Relaxed structures from a DFT study of the reaction Si3H8(g) → SiH(SiH3)2* + H* (dissociative adsorption; SiH(SiH3)2 goes to the Si adatom and H to the Si rest atom) at an adatom and the nearest rest atom (bare Si and bare Si) on clean Si(111)-2×2 with adatoms

They can include metastable forms, forms that only their symmetry keeps from distorting, and reference structures, such as a clean host or a free molecule. Many lattices were held, and may come from another functional. Learned potentials proposed many of the starting structures, and made any amorphous part.

A slab (20 H and 102 Si atoms, net moment 2 μB), relaxed in r2SCAN+rVV10 with the first 36 atoms held:
122
Lattice="13.3149 0 0 6.6575 11.5311 0 0 0 30" pbc="T T F"
H 0 0 6
H 6.657 0 6
H 3.329 1.922 6
H 9.986 1.922 6
H 6.658 3.844 6
H 13.315 3.844 6
H 3.329 5.766 6
H 9.986 5.766 6
H 6.657 7.687 6
H 13.315 7.687 6
H 9.986 9.609 6
H 16.644 9.609 6
Si 0 0 7.49
Si 6.657 0 7.49
Si 3.329 1.922 7.49
Si 9.986 1.922 7.49
Si 6.658 3.844 7.49
Si 13.315 3.844 7.49
Si 3.329 5.766 7.49
Si 9.986 5.766 7.49
Si 6.657 7.687 7.49
Si 13.315 7.687 7.49
Si 9.986 9.609 7.49
Si 16.644 9.609 7.49
Si 2.219 0 8.275
Si 8.877 0 8.275
Si 5.548 1.922 8.275
Si 12.205 1.922 8.275
Si 2.219 3.844 8.275
Si 8.877 3.844 8.275
Si 5.548 5.766 8.275
Si 12.205 5.766 8.275
Si 8.877 7.687 8.275
Si 15.534 7.687 8.275
Si 5.548 9.609 8.275
Si 12.205 9.609 8.275
Si 2.213 0.006 10.636
Si 5.549 1.922 10.589
Si 12.206 1.922 10.634
Si 8.876 3.85 10.635
Si 15.529 3.838 10.635
Si 5.555 5.767 10.635
Si 12.206 5.765 10.588
Si 8.876 7.686 10.633
Si 15.532 7.69 10.633
Si 5.547 9.609 10.588
Si 12.212 9.608 10.636
Si 15.533 11.525 10.635
Si 4.448 0.019 11.391
Si 7.744 1.922 11.392
Si 14.419 1.922 11.448
Si 4.449 3.824 11.39
Si 11.11 3.867 11.397
Si 7.771 5.769 11.444
Si 14.401 5.765 11.395
Si 4.45 7.707 11.394
Si 11.108 7.667 11.395
Si 7.742 9.609 11.395
Si 14.427 9.606 11.446
Si 17.767 11.507 11.397
Si 4.473 0.053 13.746
Si 7.713 1.921 13.74
Si 4.471 3.789 13.744
Si 11.129 3.903 13.746
Si 14.346 5.759 13.748
Si 11.132 7.619 13.749
Si 17.788 7.754 13.748
Si 7.688 9.613 13.75
Si 17.787 11.471 13.746
Si 14.4 1.921 13.819
Si 7.78 5.783 13.813
Si 14.436 9.591 13.816
Si 9.994 1.921 14.207
Si 16.638 5.771 14.184
Si 9.981 9.601 14.187
Si 3.306 1.921 14.606
Si 6.672 3.863 14.602
Si 6.659 7.682 14.647
Si 13.318 7.69 14.648
Si 13.33 11.51 14.61
Si 13.313 0.005 14.662
Si 13.313 3.836 14.658
Si 9.982 5.763 14.66
Si 16.639 9.611 14.657
Si 9.997 1.919 16.476
Si 16.635 5.773 16.46
Si 9.974 9.6 16.464
Si 3.316 1.921 17.003
Si 6.688 3.854 16.99
Si 13.349 11.516 17.001
Si 13.215 3.947 17.059
Si 10.123 5.754 17.061
Si 13.242 7.547 17.051
Si 6.588 7.822 17.05
Si 16.783 9.618 17.058
Si 19.87 11.426 17.063
Si 5.559 1.92 17.537
Si 8.993 0.121 17.632
Si 12.058 1.922 17.627
Si 8.988 3.718 17.626
Si 15.553 3.971 17.594
Si 5.425 5.794 17.589
Si 15.585 7.605 17.573
Si 8.928 7.768 17.58
Si 12.082 9.575 17.59
Si 8.893 11.402 17.598
Si 12.2 5.759 18.164
Si 18.859 9.609 18.163
Si 16.634 5.784 18.881
Si 9.977 9.594 18.887
Si 9.992 1.922 19.054
H 5.676 2.062 19.513
H 7.546 4.895 20.333
Si 6.076 2.157 21.023
H 7.225 1.223 21.17
Si 6.709 4.367 21.443
H 5.491 5.207 21.572
H 3.892 0.022 21.821
H 3.041 2.285 21.806
Si 4.192 1.429 22.19
H 7.48 4.44 22.709
H 4.388 1.511 23.659
